Calculated properties

* CuF3 (space group C2/m), +1.5% shear strain between [010] and [001]: r2SCAN+D3(BJ) onset of strong absorption (10 per μm) 2.162 eV, reflectance at 589 nm 20.58 %, refractive index at 589 nm 2.591, extinction coefficient at 589 nm 0.394, refractive index at 193 nm 0.579, extinction coefficient at 193 nm 0.196
* cubic NiMn7 (space group Im-3m): PBEsol density 8.799 g/cm³, mean distance to the nearest neighbour 2.386 Å, lattice constant a 5.510 Å, mean distance from the Mn site to its 8 nearest neighbours 2.386 Å